Computed values

Y2TaNb3Ge4 (C222) | DFT-r2SCAN | average bond length from Nb to its 8 closest atoms: 2.765 Å
TaNbCr2Mo8 (C2/m) | DFT-PBEsol | average bond length from Nb to its 8 closest atoms: 2.690 Å | average bond length from Ta to its 8 closest atoms: 2.696 Å
Ti2NbNi3Cu3Al3 (Imm2) | DFT-r2SCAN | average bond length from Nb to its 8 closest atoms: 2.604 Å